Computed values

According to rev-vdW-DF2, a two-dimensional crystal of Cu₂MoSe₄ in P4̄2m (number of layers: 1) has a formation energy of -0.2 eV atom⁻¹. At the r2SCAN+rVV10 level, the (110) surface of PbHfO3 in C2/m (14.9 Å film) shows an E_vac − E_CBM of 2.3 eV. According to BEEF-vdW, Zr substituting for Ga in B2 CoGa in Pm-3m (1 in 16) (remark: doubtful: it includes the strain energy of another functional's geometry) has a substitutional energy of -0.7 eV. At the r2SCAN meta-GGA level, the (110) surface plane of SrCa₂Ga in P4/mmm (film thickness 7.9 Å) shows a mean distance to the closest neighbouring atom of 3.378 angstrom, a slab thickness between the outermost nuclei of 6.193 angstrom and a shortest interatomic distance of 3.138 angstrom. At the revTPSS level, the (112̄0) surface plane of HgMgTe₂ in R3m (film thickness 9.2 Å) shows an E_vac − E_CBM of 4.0 eV. According to r2SCAN+SOC, the (100) surface plane of SrMg₄Ga₂ in Cmmm (film thickness 6.8 Å) has an electron work function of 3.6 eV. At the r2SCAN+rVV10 level, a neutral Mn_{Sr} center in SrCaMnO₄ in I4mm (28-atom supercell) shows a net μ_spin per cell of 5 μB and a maximum site-projected spin moment of 4.238 μB. At the HSE06 hybrid DFT level, a Zn_{Si} center (10-fold site) in W₃Si₄ in I4/mmm (dopant: Zn, 12.5%) shows a density of states N(E) averaged over approximately E_F ± 0.4 eV of 0.228 states/eV per atom. According to HSE06 hybrid DFT, a (110) film of IrRh4 (about 8 Å thick ({210} on the underlying cubic axes)) has an electron work function of 4.7 eV. According to r2SCAN meta-GGA, a neutral V_{P} center (site 6 of 6) in InAl₃B₂P₆ in P3m1 (36-atom supercell, referenced to the pure elements) has an energy of formation of 0.7 eV. According to r2SCAN+rVV10, Cs₆Li₆Fe₆AsS₁₁ in P1 has a maximum site-projected spin moment of 3.395 μB. At the DFT (PBEsol) level, a (0001)-oriented film of MgFe₆Ge₄ (roughly 13 angstroms thick, using the ordered phase's crystallographic axes) shows a magnetic moment of 0.9 μB per atom. At the DFT (PBEsol) level, the (001) surface plane of Ge₅Si in P2₁/m (9.7-Å-thick slab passivated with hydrogen) shows a surface energy γ relative to the bulk crystal and gas-phase H₂ of 0.218 J/m2. According to PBEsol+DMFT, Ir₂CoNi in I4̄m2 has a maximum long-time d-shell magnetic moment in the paramagnetic phase of 0.386 μB, a largest instantaneous d-shell moment m_inst of 1.529 μB and a mass enhancement m*/m of 1.405. According to r2SCAN meta-GGA, the (100) surface plane of Ca₂PdH₄ in I4/mmm (film thickness 8.8 Å) has a surface energy γ of 1.0 J/m2. According to DFT-LDA, a neutral Mg vacancy (site 1 of 2) in Mg4CdZnO6 in C2/m (24-atom cell) has a net μ_spin per cell of 1.997 μB and a maximum site-projected spin moment of 0.359 μB.